crystal	symmetry	system	method	ionization potential (IP) [eV]
rhombohedral CsO3Br (11-20) surface	R3m, rhombohedral	film thickness 6.4 Å	PBEsol+D3	6.06